With r²SCAN with spin-orbit coupling, we obtain for LaBi2Te4I [P3m1] a r2SCAN spin splitting at the conduction band minimum of 267 meV, a coefficient of the k-linear term in the conduction-band-edge spin splitting calculated with r2SCAN of 3.25 eV Å, a r2SCAN Rashba fraction of the CBM spin texture of 100 %, a single-axis share of the spin texture at the conduction band minimum in r²SCAN of 50 %, an overall single-axis fraction of the CBM spin texture (r2SCAN) of 50 % and a valley splitting energy at the top of the valence band with the r2SCAN meta-GGA of 0.000 meV.
With r²SCAN with spin-orbit coupling, we obtain for K4Sr3Bi(CO3)4SF3 [Pmm2] a r2SCAN spin splitting at the conduction band minimum of 2020 meV and a valley splitting energy at the top of the valence band with the r2SCAN meta-GGA of 0.000 meV.